Simulation summary

## ordered CdSn0.5Ge0.5O3 [R3], same cell size and shape as Cu2SnGeO6
PET-OMat-S (machine-learned potential) results
lowest zone-centre optic mode frequency (negative when imaginary): 79.03 1/cm

## ordered Cd0.5Zn0.5O [P3m1], (0001) plane strained biaxially by +1%
PBE results
lowest zone-centre optic mode frequency (negative when imaginary): 68.98 1/cm

## LiAlO2 (lithium aluminate) [P63/mmc]
rigid-ion Morse (force field) results
lowest zone-centre optic mode frequency (negative when imaginary): -177.0 1/cm

## Sn2Mo [P6222], (0001) plane strained biaxially by -1.6%
SevenNet-l3i5 (machine-learned potential) results
lowest zone-centre optic mode frequency (negative when imaginary): -79.96 1/cm